First-principles data

Q: What does r²SCAN on HSE06 geometries give for Hf-site Nb adjacent to a H interstitial defect in m-HfO2 (charge +1, spin 1/2, about C1 symmetry, nucleus: H with 1 O at 0.98 Å and 1 Nb at 2.33 Å, part of the defect, 2.33 Å from the atom with the most spin)?
A: The ¹H isotropic hyperfine coupling constant is 17.8 MHz, the ¹H anisotropic hyperfine constant b (A∥ = a + 2b) is 5.32 MHz and the N↑ − N↓ in the atom's Voronoi cell is 0.018 electrons.

Q: What does r²SCAN on HSE06 geometries give for a vacancy on the B sublattice adjacent to a H interstitial defect in cubic BN (charge -1, spin 1/2, about Cs symmetry, nucleus: H with 1 N at 1.04 Å, part of the defect, 2.09 Å from the atom with the most spin)?
A: The ¹H isotropic hyperfine coupling constant is 1.11 MHz, the ¹H anisotropic hyperfine constant b (A∥ = a + 2b) is 5.35 MHz and the N↑ − N↓ in the atom's Voronoi cell is 0.014 electrons.

Q: What does r²SCAN on HSE06 geometries give for a H interstitial defect adjacent to a H interstitial defect in theta-Al2O3 (charge -1, spin 1/2, about C1 symmetry, nucleus: H with 2 Al at 1.62 to 1.63 Å, part of the defect, 2.18 Å from the atom with the most spin) (remark: this charge is never the stable one)?
A: The ¹H isotropic hyperfine coupling constant is -0.70 MHz, the ¹H anisotropic hyperfine constant b (A∥ = a + 2b) is 3.95 MHz and the N↑ − N↓ in the atom's Voronoi cell is -0.001 electrons.

Q: What does DD-PBE0 on HSE06 geometries give for Sn on Ge's site next to interstitial H in zinc-blende SiGe (F-43m) (an ordered alloy, charge 0, spin 1/2, about C3v symmetry, nucleus: H with 1 Si at 1.56 Å, part of the defect, 4.41 Å from the atom with the most spin) (remark: this charge is never the stable one; sensitive to the k-mesh; rough, as it's sensitive to the k-mesh)?
A: The ¹H isotropic hyperfine coupling constant is 76.1 MHz and the ¹H anisotropic hyperfine constant b (A∥ = a + 2b) is 0.09 MHz.

Q: What does r²SCAN on HSE06 geometries give for Al on Ti's site next to interstitial H in rutile TiO2 (P42/mnm) (charge -1, spin 1/2, about C1 symmetry, nucleus: H with 1 O at 0.98 Å, part of the defect, 5.56 Å from the atom with the most spin)?
A: The ¹H isotropic hyperfine coupling constant is 0.01 MHz, the ¹H anisotropic hyperfine constant b (A∥ = a + 2b) is 0.31 MHz and the N↑ − N↓ in the atom's Voronoi cell is 0.000 electrons.

Task: estimate the PBEsol on HSE06 geometries result for Sr on Hf's site next to interstitial H in HfZrO4 (Pc) (polar orthorhombic phase, Hf and Zr in alternate (001) planes, charge 0, spin 1/2, about C1 symmetry, nucleus: H with 1 O at 0.97 Å, 1 Zr at 2.42 Å, 1 Hf at 2.43 Å and 1 Sr at 2.81 Å, part of the defect, 3.95 Å from the atom with the most spin) (remark: this charge is never the stable one).
Answer: ¹H isotropic hyperfine coupling constant -0.03 MHz, ¹H anisotropic hyperfine constant b (A∥ = a + 2b) 0.82 MHz and N↑ − N↓ in the atom's Voronoi cell 0.000 electrons

Q: What does PBEsol on HSE06 geometries give for Al-site Ge adjacent to a H interstitial defect in 2H-AlN (charge -1, spin 1/2, about Cs symmetry, nucleus: H with 1 Ge at 1.66 Å and 2 Al at 1.85 Å, part of the defect, 1.66 Å from the atom with the most spin) (remark: this charge is never the stable one)?
A: The ¹H isotropic hyperfine coupling constant is 9.22 MHz, the ¹H anisotropic hyperfine constant b (A∥ = a + 2b) is 2.21 MHz and the N↑ − N↓ in the atom's Voronoi cell is 0.011 electrons.

Task: estimate the HSE06 result for Zr-site Nb adjacent to a H interstitial defect in monoclinic ZrO2 (charge +1, spin 1/2, about C1 symmetry, nucleus: H with 1 O at 0.98 Å and 1 Nb at 2.34 Å, part of the defect, 2.34 Å from the atom with the most spin).
Answer: ¹H isotropic hyperfine coupling constant 16.1 MHz, ¹H anisotropic hyperfine constant b (A∥ = a + 2b) 5.40 MHz, N↑ − N↓ in the atom's Voronoi cell 0.017 electrons and atomic s spin population ρs (PAW sphere) 0.004 electrons

Q: What does PBEsol on HSE06 geometries give for Mg-site Ga adjacent to a H interstitial defect in rock-salt MgO (charge -1, spin 1/2, about C3v symmetry, nucleus: H with 1 Ga at 1.61 Å and 3 Mg at 1.84 Å, part of the defect, 1.61 Å from the atom with the most spin) (remark: this charge is never the stable one)?
A: The ¹H isotropic hyperfine coupling constant is 215 MHz, the ¹H anisotropic hyperfine constant b (A∥ = a + 2b) is 1.07 MHz and the N↑ − N↓ in the atom's Voronoi cell is 0.109 electrons.

Task: estimate the r²SCAN on HSE06 geometries result for a substitutional Si dopant adjacent to a H interstitial defect in diamond-cubic Ge (#227) (at the measured lattice, charge 0, spin 1/2, about C3v symmetry, nucleus: H with 1 Si at 1.59 Å and 1 Ge at 1.74 Å, part of the defect, 1.74 Å from the atom with the most spin) (remark: this charge is never the stable one; probably depends on the cell's size).
Answer: ¹H isotropic hyperfine coupling constant -49.7 MHz, ¹H anisotropic hyperfine constant b (A∥ = a + 2b) 12.4 MHz and N↑ − N↓ in the atom's Voronoi cell 0.078 electrons

Task: estimate the HSE06 result for Y-site Si adjacent to a H interstitial defect in cubic Y2O3 (#206) (charge +1, spin 1/2, on the Y site with 6 O at a mean 2.28 Å, about C1 symmetry, nucleus: H with 1 O at 1.00 Å and 2 Y at 2.64 to 2.71 Å, part of the defect, 2.1 Å from the atom with the most spin) (remark: this charge is never the stable one).
Answer: ¹H isotropic hyperfine coupling constant -21.8 MHz, ¹H anisotropic hyperfine constant b (A∥ = a + 2b) 34.0 MHz, N↑ − N↓ in the atom's Voronoi cell 0.246 electrons, atomic s spin population ρs (PAW sphere) -0.003 electrons and p contribution to the site's PAW-sphere spin magnetisation 0.020 electrons

Task: estimate the DD-PBE0 on HSE06 geometries result for As on Ge's site next to interstitial H in rutile GeO2 (P42/mnm) (charge +1, spin 1/2, about C1 symmetry, nucleus: H with 1 O at 0.99 Å, part of the defect, 2.52 Å from the atom with the most spin) (remark: this charge is never the stable one).
Answer: ¹H isotropic hyperfine coupling constant -7.24 MHz, ¹H anisotropic hyperfine constant b (A∥ = a + 2b) 5.18 MHz and N↑ − N↓ in the atom's Voronoi cell 0.002 electrons

Q: What does r²SCAN on HSE06 geometries give for O on As's site next to interstitial H in zinc-blende GaAs (F-43m) (charge +1, spin 1/2, about Cs symmetry, nucleus: H with 1 O at 0.99 Å, part of the defect, 2.26 Å from the atom with the most spin) (remark: this charge is never the stable one)?
A: The ¹H isotropic hyperfine coupling constant is -12.7 MHz, the ¹H anisotropic hyperfine constant b (A∥ = a + 2b) is 21.3 MHz and the N↑ − N↓ in the atom's Voronoi cell is 0.220 electrons.

Q: What does DD-PBE0 on HSE06 geometries give for a H interstitial defect in zircon (ZrSiO4) (charge 0, spin 1/2, about C1 symmetry, nucleus: H with 1 O at 0.99 Å and 1 Zr at 2.53 Å, part of the defect, 2.53 Å from the atom with the most spin) (remark: this charge is never the stable one)?
A: The ¹H isotropic hyperfine coupling constant is 6.49 MHz, the ¹H anisotropic hyperfine constant b (A∥ = a + 2b) is 4.77 MHz and the N↑ − N↓ in the atom's Voronoi cell is 0.020 electrons.

Task: estimate the PBEsol on HSE06 geometries result for Si-site P adjacent to a H interstitial defect in HfSiO4 (#141) (charge -1, spin 1/2, about C1 symmetry, nucleus: H with 1 P at 1.40 Å, part of the defect, 1.4 Å from the atom with the most spin) (remark: this charge is never the stable one).
Answer: ¹H isotropic hyperfine coupling constant 84.7 MHz, ¹H anisotropic hyperfine constant b (A∥ = a + 2b) 6.60 MHz and N↑ − N↓ in the atom's Voronoi cell 0.081 electrons